When a (100) slab of Zr5Sc4 in I4/mmm, #139 (film thickness 9.5 Å) is calculated with HSE06, the computed band gap is 0.00 eV.
When the (11-20) surface of CaCuAs in P-6m2 (4.1 Å film) is calculated with HSE06, the computed band gap is 0.75 eV.
We ran r2SCAN on the (110) surface of Ir2PtNiAl4 in P4mm (10.4 Å film) and found that its computed band gap is 0.00 eV.
We ran r2SCANh on ordered Cs0.5K0.5OsF6 in R-3m, #166 and found that its computed band gap is 3.20 eV.
When YRu2GeSi in I4mm is calculated with HSE06, the computed band gap is 0.00 eV.
We ran GW (G0W0@r2SCAN) on AlBiO3 in Pcca, #54 and found that its computed band gap is 3.66 eV.
We ran HSE03 on MgCaPH in P4/nmm, #129 and found that its computed band gap is 1.63 eV.
When a (100) slab of BiCa4Te2Br in I4/mmm, #139 (film thickness 12.5 Å) is calculated with rev-vdW-DF2, the computed band gap is 1.46 eV.
When the (110) surface of V5Mo4 in I4/mmm (6.4 Å film) is calculated with HSE06, the computed band gap is 0.00 eV.
When the (110) surface of Mg4ScZn5 in P4/mmm (9.2 Å film) is calculated with HISS, the computed band gap is 0.00 eV.
We ran PBEsol+DMFT on a sheet of Zr3VTe8 in R-3m (2 layers) and found that its computed band gap is 0.00 eV.
When the (101) surface of Cu2ZnCl4 in I-42m (9.5 Å film) is calculated with HSE06, the computed band gap is 3.53 eV.
When La6SeSO6 in R3, #146 is calculated with HSE06, the computed band gap is 0.81 eV.
When AlAuTa2 in P4mm, #99 is calculated with r2SCAN+SOC, the computed band gap is 0.00 eV.
When a (100) slab of Ga5Mn2 in P4/mbm, #127 (film thickness 13.0 Å) is calculated with r2SCAN, the computed band gap is 0.00 eV.
We ran HISS on a (100) slab of NiPt4Fe4 in I4/mmm, #139 (film thickness 16.1 Å) and found that its computed band gap is 0.00 eV.